[r²SCAN on HSE06 geometries] bixbyite In2O3 [Ia-3], Rh on In's site, charge +1, spin 1/2, on the In site with 6 O at a mean 2.18 Å, about Ci symmetry, nucleus: In with 6 O at 2.13 to 2.27 Å, 3.34 Å from the atom with the most spin, mean of 2 alike (remark: the isotropic part lacks core polarization): ¹¹⁵In isotropic hyperfine constant = -22.9 MHz, b(¹¹⁵In) (A∥ = a + 2b) = 0.44 MHz
[PBEsol on HSE06 geometries] cubic indium phosphide [F-43m], Ga_{P}, charge 0, spin 1, about C3v symmetry, nucleus: In with 4 P at 2.56 Å, 4.92 Å from the atom with the most spin, mean of 3 alike (remark: the ground state is unsure; the isotropic part lacks core polarization): ¹¹⁵In isotropic hyperfine constant = -11.2 MHz, b(¹¹⁵In) (A∥ = a + 2b) = -0.32 MHz